Calculated properties

crystal	space group	theory	result
HgGaBr	P3m1, trigonal	r2SCAN+rVV10	Im ε_inter at ħω = 3 eV 17; Im ε_inter at ħω = 5 eV 6.1
YAl	Pm-3m, cubic	r²SCAN	Im ε_inter at ħω = 3 eV 16; Im ε_inter at ħω = 5 eV 3.8
CaRhGe3	Cmmm, orthorhombic	r²SCAN	Im ε_inter at ħω = 0.5 eV 65; Im ε_inter at ħω = 0.75 eV 36; Im ε_inter at ħω = 1 eV 28; Im ε_inter at ħω = 1.25 eV 19; Im ε_inter at ħω = 1.5 eV 16; Im ε_inter at ħω = 2 eV 10
CaAg8Zn2	C2/m	r²SCAN	Im ε_inter at ħω = 0.5 eV 99; Im ε_inter at ħω = 0.75 eV 69; Im ε_inter at ħω = 1 eV 42; Im ε_inter at ħω = 1.25 eV 28; Im ε_inter at ħω = 1.5 eV 22; Im ε_inter at ħω = 2 eV 14